DFT results

Compound	Case	Method	Remark	Bader charge of the reacting Sr atom at the transition state [e]	Bader charge of the reacting F atom at the transition state [e]	Bader charge of the reacting H atom at the transition state [e]
SrF2(111)	ligand transfer F* + Hacac → acac* + HF, which hands acac to a top Sr atom (originally bonded to 7 F), surface area of 1.29 nm² per cell	r2SCAN+rVV10	the saddle may be that of another motion	1.73	-0.76	0.73